First-principles data

r2SCAN on r2SCAN+rVV10 geometries run on free-standing (010) slab of polar orthorhombic (Pca21) ZrO2 with 6 cation layers, polar c axis, 2×1 lateral cell of 54 Å², no passivation, 1 substitutional Ge on Zr in the central layers (remark: not checked against measurements) finished: solution energy (rutile GeO2 consumed, monoclinic ZrO2 formed) = 0.229 eV per Ge, magnitude of the change in the vacuum-level step ΔE_vac due to doping = 0.19 eV
one-shot HSE06 on r2SCAN+rVV10 orbitals and geometries run on isolated slab of 6 cation layers cleaved from bulk rutile TiO2 (P42/mnm) along the (110) plane, 2×1, bare, 1 Ge for Ti per cell (38 Å²), dopants in the cation layer just beneath the outermost one (remark: not checked against measurements) finished: solution energy (taking up rutile GeO2 and giving off rutile TiO2) = 0.336 eV per Ge
one-shot HSE06 on r2SCAN+rVV10 orbitals and geometries run on unsupported (111) nanosheet comprising 6 cationic layers of m-Hf0.5Zr0.5O2 (P21/c), Hf and Zr in alternate planes, bare, doped with 1 Ge for Hf per 49 Å² cell, dopants in the middle layers (remark: not checked against measurements) finished: solution energy (rutile GeO2 consumed, monoclinic HfO2 formed) = 1.128 eV per Ge